{"compound": "Pd2Al3", "space_group": "P-3m1, trigonal", "system": "point defect Al_i", "method": "PBEsol + transition-state theory with r²SCAN vibrations", "remark": "the same calculation in r2SCAN missed its lab check on diffusion in compounds", "log10 of the defect's own diffusion coefficient in cm²/s at 300 °C (in the basal plane)": -9.3}
{"compound": "Ni vacancy on Si-terminated fluorite NiSi2(111)", "system": "ideal cut, lowest-energy termination", "method": "PBEsol + transition-state theory with r²SCAN vibrations", "remark": "the same calculation in r2SCAN missed its lab check on pure metals' adatoms; a lower path may exist; a lower form of the defect may exist; this ideal face wouldn't be stable in equilibrium", "log10 of the defect's own diffusion coefficient in cm²/s at 300 °C": -16.7}
{"compound": "Al3Ti", "space_group": "I4/mmm, tetragonal", "system": "point defect V_Al, D022 structure", "method": "PBEsol + transition-state theory with r²SCAN vibrations", "remark": "the same calculation in r2SCAN missed its lab check on diffusion in compounds", "log10 of the defect's own diffusion coefficient in cm²/s at 300 °C (in the basal plane)": -8.7}
{"compound": "Al2Ti", "space_group": "Cmmm, orthorhombic", "system": "point defect V_Al, with the a axis shorter than b", "method": "PBEsol + transition-state theory with r²SCAN vibrations", "remark": "the same calculation in r2SCAN missed its lab check on diffusion in compounds", "log10 of the defect's own diffusion coefficient in cm²/s at 300 °C (along a)": -11.0}
{"compound": "Al3Zr", "space_group": "I4/mmm, tetragonal", "system": "Al_Zr-V_Zr pair, D023 structure", "method": "RPBE + transition-state theory with r²SCAN vibrations", "remark": "the same calculation in r2SCAN missed its lab check on diffusion in compounds; a lower path may exist; an unusually large prefactor, for which the harmonic approximation is untested", "log10 of the defect's own diffusion coefficient in cm²/s at 300 °C (along c)": -38.9}
{"compound": "Al2Ca", "space_group": "Fd-3m, cubic", "system": "point defect V_Ca", "method": "RPBE + transition-state theory with r²SCAN vibrations", "remark": "the same calculation in r2SCAN missed its lab check on diffusion in compounds", "log10 of the defect's own diffusion coefficient in cm²/s at 300 °C": -7.2}
{"compound": "Ti5Si3", "space_group": "P63/mcm, hexagonal", "system": "Si_Ti-V_Ti pair", "method": "r²SCAN + transition-state theory with r²SCAN vibrations", "remark": "this method missed its lab check on diffusion in compounds; a lower path may exist; uses lower magnetic states in which it wasn't relaxed", "log10 of the defect's own diffusion coefficient in cm²/s at 300 °C (along c)": -18.5}
{"compound": "NiSi", "space_group": "Pnma, orthorhombic", "system": "Si_Ni-V_Ni pair", "method": "RPBE + transition-state theory with r²SCAN vibrations", "remark": "the same calculation in r2SCAN missed its lab check on diffusion in compounds; a lower path may exist", "log10 of the defect's own diffusion coefficient in cm²/s at 300 °C (along b)": -17.7}
{"compound": "Mo adatom on Mo/Si-terminated A15 Mo3Si(211)", "system": "ideal cut, lowest-energy termination", "method": "PBEsol + transition-state theory with r²SCAN vibrations", "remark": "the same calculation in r2SCAN missed its lab check on pure metals' adatoms; this ideal face wouldn't be stable in equilibrium", "log10 of the defect's own diffusion coefficient in cm²/s at 300 °C (along [01-1])": -18.3, "log10 of the surface mass-transport diffusivity δD in cm³/s at 100 °C (along [01-1], stoichiometric crystal)": -46.4, "log10 of the surface mass-transport diffusivity δD in cm³/s at 300 °C (along [01-1], stoichiometric crystal)": -33.6, "log10 of the surface mass-transport diffusivity δD in cm³/s at 400 °C (along [01-1], stoichiometric crystal)": -30.0}
{"compound": "adsorbed Si atom on the Si termination of C54 TiSi2(111)", "system": "top atoms shifted to the lowest form found in the cut's own cell, with a the shortest axis and c the longest", "method": "r²SCAN + transition-state theory with r²SCAN vibrations", "remark": "this method missed its lab check on pure metals' adatoms; a lower path may exist; the path runs obliquely to this direction", "log10 of the defect's own diffusion coefficient in cm²/s at 300 °C (along [-110])": -7.6, "log10 of the surface mass-transport diffusivity δD in cm³/s at 100 °C (along [-110], stoichiometric crystal)": -28.2, "log10 of the surface mass-transport diffusivity δD in cm³/s at 300 °C (along [-110], stoichiometric crystal)": -21.7, "log10 of the surface mass-transport diffusivity δD in cm³/s at 400 °C (along [-110], stoichiometric crystal)": -19.9}
{"compound": "Al4Ca", "space_group": "I4/mmm, tetragonal", "system": "Ca_Al-V_Al pair", "method": "r²SCAN + transition-state theory with r²SCAN vibrations", "remark": "this method missed its lab check on diffusion in compounds", "log10 of the defect's own diffusion coefficient in cm²/s at 300 °C (in the basal plane)": -14.8}
{"compound": "CaSi", "space_group": "Cmcm", "system": "Ca on Si's site paired with one Si vacancy", "method": "r²SCAN + transition-state theory with r²SCAN vibrations", "remark": "this method missed its lab check on diffusion in compounds; a lower path may exist; uses lower magnetic states in which it wasn't relaxed", "log10 of the defect's own diffusion coefficient in cm²/s at 300 °C (along a)": -24.0}